Calculated properties

PET-OMat-S (machine-learned potential) gives orthorhombic Zn4SnTe5 (zinc tin telluride) (space group Imm2) a Voigt–Reuss–Hill shear modulus of 5.28 GPa, a Hill-averaged Young's modulus of 15.07 GPa, a νH of 0.428, a polycrystalline longitudinal sound velocity of 2.839 km/s, a polycrystalline transverse sound velocity of 1.005 km/s and a Debye temperature from elastic constants of 106.7 K.

MACE-MPA-0+D3(BJ) (machine-learned potential) predicts that Na2SrCaMg2Si2N6 (space group C2) has a Voigt–Reuss–Hill shear modulus of 61.49 GPa, a Hill-averaged Young's modulus of 155.8 GPa, a νH of 0.267, a polycrystalline longitudinal sound velocity of 7.535 km/s, a polycrystalline transverse sound velocity of 4.248 km/s and a Debye temperature from elastic constants of 604.3 K.